Simulation summary

SnHf2N in R3m, no. 160
functional: r²SCAN
interband contribution to ε2 at 3 eV: 15
interband contribution to ε2 at 5 eV: 8.3

CaPdGe in P-62m
functional: r²SCAN
interband contribution to ε2 at 3 eV: 9.5
interband contribution to ε2 at 5 eV: 7.0